Calculated properties

LiRaRhF6 (P312) by r2SCAN meta-GGA → distance to the next valence band 0.00 eV
K2Na(CO3)(HCO3)·2H2O (Pnma) by r²SCAN+rVV10 → distance to the next valence band 0.00 eV
La2(CN2)3 (R-3c) by r2SCAN meta-GGA → distance to the next valence band 0.00 eV
Sr4PbTe5 (I4/mmm) by r²SCAN+rVV10 → distance to the next valence band 0.46 eV
Ca10(PO4)6Te (P-3) by r2SCAN meta-GGA → distance to the next valence band 0.00 eV
HgSnCl2 (R-3m) by r²SCAN+rVV10 → distance to the next valence band 1.38 eV
NaMgHgF5 (C2/c) by r2SCAN meta-GGA → distance to the next valence band 0.00 eV
(NH4)2Se2 (Amm2) by r²SCAN+rVV10 → distance to the next valence band 0.16 eV
Rb4PdP2Se8 (P-1) by r²SCAN+rVV10 → distance to the next valence band 0.07 eV
CsAg3Cl4 (Cmmm) by r²SCAN+rVV10 → distance to the next valence band 0.62 eV
Rb2CaCdP2 (Ibam) by r²SCAN+rVV10 → distance to the next valence band 0.18 eV
CsYCdBr6 (P312) by r²SCAN+rVV10 → distance to the next valence band 0.00 eV
ordered PbZr0.25Ti0.75O3 (I4mm) by r2SCAN meta-GGA → distance to the next valence band 0.00 eV
BaCdGa4O8 (Imm2) by r2SCAN meta-GGA → distance to the next valence band 0.04 eV
Li2Be2S3 (C2/c) by r2SCAN meta-GGA → distance to the next valence band 0.13 eV
Au2TlP (I-42d) by r²SCAN+rVV10 → distance to the next valence band 0.06 eV
Cs3ErSc2Te6 (C2/m) by r²SCAN+rVV10 → distance to the next valence band 0.00 eV
CdB5O7F3 (Cmc2_1) by r2SCAN meta-GGA → distance to the next valence band 0.04 eV
Tb4Si3S12 (P2_1/c) by r2SCAN meta-GGA → distance to the next valence band 0.00 eV
Tl2WO4 (P-3m1) by r2SCAN meta-GGA → distance to the next valence band 0.41 eV
YInSe2 (R3m) by r²SCAN+rVV10 → distance to the next valence band 1.27 eV
CsC6HO4Cl2·2H2O (P21/c) by r²SCAN+rVV10 → distance to the next valence band 0.00 eV
K2HfWO6 (Fm-3m) by r2SCAN meta-GGA → distance to the next valence band 0.00 eV
NaSrInCl6 (P-31c) by r²SCAN+rVV10 → distance to the next valence band 0.00 eV
Na2S2O6·2H2O (Pnma) by r2SCAN meta-GGA → distance to the next valence band 0.00 eV
Fr2AgInCl6 (Fm-3m) by r²SCAN+rVV10 → distance to the next valence band 0.00 eV
Na2ScInSe4 (P2/m) by r2SCAN meta-GGA → distance to the next valence band 0.01 eV
CuGaBrCl3 (P1) by r²SCAN+rVV10 → distance to the next valence band 0.01 eV
BaCa2Te3 (P-3m1) by r²SCAN+rVV10 → distance to the next valence band 0.02 eV
Pb2SnCl6 (P42/mnm) by r²SCAN+rVV10 → distance to the next valence band 0.00 eV
κ-Na2Si2O5 by r2SCAN meta-GGA → distance to the next valence band 0.00 eV
NaLi2TaSe4 (P-42m) by r²SCAN+rVV10 → distance to the next valence band 0.04 eV